Calculated properties

Task: estimate the G0W0@ωB97X-D3(BJ)//ωB97X-D3(BJ) result for gaseous Bi(OtBu)3 (name: tris(tert-butoxo)bismuth) (remark: not checked against measurements).
Answer: negative of the energy of occupied level 20 relative to vacuum, counted from the highest, degenerate levels grouped 19.6 eV, negative of the energy of occupied level 21 relative to vacuum, counted from the highest, degenerate levels grouped 22.0 eV, negative of the energy of occupied level 22 relative to vacuum, counted from the highest, degenerate levels grouped 22.4 eV, negative of the energy of occupied level 23 relative to vacuum, counted from the highest, degenerate levels grouped 24.5 eV, negative of the energy of occupied level 24 relative to vacuum, counted from the highest, degenerate levels grouped 29.4 eV and negative of the energy of occupied level 25 relative to vacuum, counted from the highest, degenerate levels grouped 29.9 eV

Task: estimate the G0W0@ωB97X-D3(BJ)//ωB97X-D3(BJ) result for gaseous TeMe(NiPr2) (name: (diisopropylamido)(methyl)tellurium) (remark: not checked against measurements).
Answer: negative of the energy of occupied level 20 relative to vacuum, counted from the highest, degenerate levels grouped 23.2 eV, negative of the energy of occupied level 21 relative to vacuum, counted from the highest, degenerate levels grouped 24.9 eV and negative of the energy of occupied level 22 relative to vacuum, counted from the highest, degenerate levels grouped 27.5 eV

Q: What does G0W0@ωB97X-D3(BJ)//ωB97X-D3(BJ) give for gaseous c-C4H3F5 (name: 1,1,2,2,3-pentafluorocyclobutane) (remark: not checked against measurements)?
A: The negative of the energy of occupied level 20 relative to vacuum, counted from the highest, degenerate levels grouped is 38.3 eV and the negative of the energy of occupied level 21 relative to vacuum, counted from the highest, degenerate levels grouped is 39.9 eV.

Task: estimate the G0W0@ωB97X-D3(BJ)//ωB97X-D3(BJ) result for gaseous InCl2(OCH2CF3) (name: dichloro(2,2,2-trifluoroethoxo)indium) (remark: not checked against measurements).
Answer: negative of the energy of occupied level 20 relative to vacuum, counted from the highest, degenerate levels grouped 24.9 eV, negative of the energy of occupied level 21 relative to vacuum, counted from the highest, degenerate levels grouped 26.2 eV, negative of the energy of occupied level 22 relative to vacuum, counted from the highest, degenerate levels grouped 26.3 eV, negative of the energy of occupied level 23 relative to vacuum, counted from the highest, degenerate levels grouped 26.5 eV, negative of the energy of occupied level 24 relative to vacuum, counted from the highest, degenerate levels grouped 31.4 eV and negative of the energy of occupied level 25 relative to vacuum, counted from the highest, degenerate levels grouped 39.0 eV